adsorbed Zr monomer on Ru(0001) with a complete H adlayer occupying the threefold fcc sites by rev-vdW-DF2 (remark: the same calculation in r2SCAN+rVV10 missed its lab check on metal adatoms) => adsorption energy from the free atom (negative if bound) -6.359 eV
α-cristobalite SiO2(101) with 4.9 single silanols per nm², reaction Y-O-H* + LaCp3 → Y-O-La(C5H5)2* + CpH (next cycle's ligand exchange; following O-H* + YCp3 → O-Y(C5H5)2* + CpH and then O-Y(C5H5)2* + H2O → O-Y(C5H5)(OH)* + CpH and then O-Y(C5H5)(OH)* + H2O → O-Y(OH)2* + CpH; the grafted Y is bonded to three O and one OH of the surface), 1.63 nm² cell by HSE06-D3(BJ)//r2SCAN+rVV10 (remark: a surface group had already gained or lost an atom, unlike in the equation; the starting fragment isn't quite the equation's) => lowest unoccupied level of the slab (after the step, with any gaseous product gone, relative to vacuum) -1.42 eV
amorphous In-Ga mixed oxide with a molar In-to-Ga ratio of 1:5, H atom (neighbours Ga at 1.89 Å (which has 5 O), In at 1.94 Å (6 O); nearest O at 2.46 and 2.59 Å) at interstitial H (charge -1; as H on metal; nearest metals Ga at 1.9 Å, In at 1.9 Å, Ga at 3.0 Å, Ga at 3.2 Å and Ga at 3.5 Å) by r2SCAN (remark: such values missed their lab check, which had only other elements; a learned potential made the glass; usually not the lowest form at this charge) => quadrupole coupling C_Q of ²H 0.037 MHz, field-gradient asymmetry η 0.42
α-Al2O3 [R-3c], Mg on Al's site next to Y on Al's site, charge -1, atom: O with 2 Al at 1.79 to 1.87 Å, 1 Mg at 1.97 Å and 1 Y at 2.23 Å, 2.0 Å from the defect by r2SCAN => Bader charge of O (ground state) -1.60 e, change in the Bader charge of O (from the perfect crystal) 0.07 e